First-principles data

Task: estimate the HISS result for a substitutional Ni impurity (Ni_V) in V (Im-3m, #229) (1 in every 32 substituted).
Answer: density of states within about 0.4 eV of the Fermi level 1.025 states/eV per atom

Q: What does TM give for the copper cobalt nickel sulfide CuCoNiS4 (Imma, #74)?
A: The density of states within about 0.4 eV of the Fermi level is 0.400 states/eV per atom.

Q: What does PBEsol give for Li on the Ag site (Li_Ag) in rhodium silver fluoride RhAgF6 (R-3, #148) (1 in every 4 substituted)?
A: The density of states within about 0.4 eV of the Fermi level is 0.622 states/eV per atom, the spin polarisation near the Fermi level is -56.99 %, the net spin moment of the cell is 7.992 μB and the largest spin moment on one atom is 0.865 μB.

Task: estimate the HISS result for the ZnCN2 (110) surface (I-42d, #122) (6.2 Å thick film) (remark: doubtful: the cells may differ in a second way, such as a distortion that only some of them made, so their differences needn't come from the stated change).
Answer: calculated smallest direct gap 5.995 eV

Q: What does r2SCAN+D4 give for the Cd2SeTe (100) surface (P4/nmm, #129) (4.2 Å thick film) (remark: doubtful: it includes the strain energy of another functional's geometry)?
A: The surface energy is 0.41 J/m2.

Q: What does rVV10 give for Bi on the Sn site (Bi_Sn) in intermetallic ScPt9Sn2 (P4/mmm, #123) (1 in every 4 substituted)?
A: The density of states within about 0.4 eV of the Fermi level is 0.436 states/eV per atom.

Q: What does r2SCAN give for Se on the P site (Se_P) (site 1 of 2) in AlB3P2As2 (P3m1, #156) (1 in every 8 substituted)?
A: The density of states within about 0.4 eV of the Fermi level is 0.142 states/eV per atom.

Q: What does r2SCAN+rVV10 give for LiMn3S4F2 (P-3m1, #164)?
A: The density of states within about 0.4 eV of the Fermi level is 0.279 states/eV per atom, the spin polarisation near the Fermi level is 80.00 % and the largest spin moment on one atom is 4.166 μB.

Q: What does PBEsol give for Mg4Ac8Ni4O23N (P4mm, #99)?
A: The calculated widest gap near the Fermi level is 0.288 eV.

Q: What does HSE06 give for the (311) surface of L12 Ni3Fe (Pm-3m) (5.3 Å film) (remark: doubtful: the run may have ended in a false, metastable or unconverged electronic or spin state)?
A: The density of states within about 0.2 eV of the Fermi level is 0.257 states/eV per atom, the spin polarisation near the Fermi level is -7.83 % and the largest spin moment on one atom is 3.410 μB.

Task: estimate the evGW0@r2SCAN result for the thallium zirconium bromide Tl2ZrBr6 (R-3, #148).
Answer: calculated widest gap near the Fermi level 4.528 eV and calculated gap between filled and empty levels 4.528 eV

Task: estimate the M05-2X result for the magnesium indium aluminum oxide MgInAlO4 (Cm, #8).
Answer: calculated widest gap near the Fermi level 7.762 eV and calculated gap between filled and empty levels 7.762 eV